Simulation summary

Ag₃AuTe₂ (silver gold telluride) (space group P1̄, No. 2); r²SCAN+rVV10; mean Bader basin volume (Ag): 19.1 Å³; mean Bader basin volume (Au): 21.8 Å³; mean Bader basin volume (Te): 30.2 Å³
MgSnTeO₆ (space group P321, No. 150); r²SCAN; mean Bader basin volume (Mg): 4.9 Å³; mean Bader basin volume (Sn): 9.9 Å³; mean Bader basin volume (Te): 8.3 Å³; mean Bader basin volume (O): 13.4 Å³
LaRhGeSi (space group P2₁/m, No. 11); r²SCAN; mean Bader basin volume (La): 21.9 Å³; mean Bader basin volume (Rh): 20.3 Å³; mean Bader basin volume (Ge): 23.4 Å³; mean Bader basin volume (Si): 13.5 Å³
Ba₃Pd₆Al₂ intermetallic (space group Im3̄m, No. 229); r²SCAN; mean Bader basin volume (Ba): 26.9 Å³; mean Bader basin volume (Pd): 23.0 Å³; mean Bader basin volume (Al): 13.3 Å³